Task: estimate the HSE result for hexagonal sodium lanthanum sulfide NaLaS2 (P6_3mc).
Answer: computed band gap Eg 3.5 eV

Task: estimate the r²SCAN result for monoclinic K5IO6 (C2/m).
Answer: ρ 3.37 g/cm³, decomposition energy ΔEd (compound minus competing phases) -101 meV/atom and E_coh 3.25 eV/atom

Q: What does r²SCAN+rVV10 give for orthorhombic mercury gold sulfide Hg3Au2S4 (Pban)?
A: The formation energy per atom is -0.1 eV/atom.

Task: estimate the r²SCAN result for tetragonal lanthanum iridium arsenide LaIrAs (I4_1md).
Answer: volume per atom 22 Å^3/atom

Task: estimate the r²SCAN result for zeta-Ta4C3.
Answer: shear modulus 189.1 GPa and Young's modulus E 470 GPa

Q: What does HSE give for Pd2SiS4 (P4/nmm)?
A: The computed Eg (direct) is 2.17 eV.

Task: estimate the r²SCAN+rVV10 result for tetragonal ordered Hg0.5Cd0.5Se (I-42d).
Answer: volume per atom 29 Å^3/atom

Q: What does r²SCAN+rVV10 give for triclinic H30Si14C6O25 (P1)?
A: The ρ is 1.32 g/cm³, the decomposition energy ΔEd (compound minus competing phases) is 28 meV/atom and the E_coh is 5.00 eV/atom.

Q: What does r²SCAN give for tetragonal europium zinc nitride Eu2ZnN2 (I4/mmm)?
A: The ρ is 7.85 g/cm³, the decomposition energy ΔEd (compound minus competing phases) is -26 meV/atom, the E_coh is 4.00 eV/atom and the electronic DOS g(EF) is 0.83 per eV per atom.

Task: estimate the r²SCAN result for hexagonal Th-Fe-Co compound ThFe2Co3 (P6/mmm).
Answer: volume per atom 15 Å^3/atom

Task: estimate the r²SCAN result for tetragonal aluminum chromium telluride Al2CrTe4 (I4/m).
Answer: shear modulus 18 GPa and Young's modulus E 41 GPa

Task: estimate the GGA-PBE result for cubic Ba-Ir-Sn compound Ba3Ir4Sn4 (I-43m).
Answer: ρ 9.63 g/cm³, decomposition energy ΔEd (compound minus competing phases) -12 meV/atom, E_coh 4.80 eV/atom and electronic DOS g(EF) 0.69 per eV per atom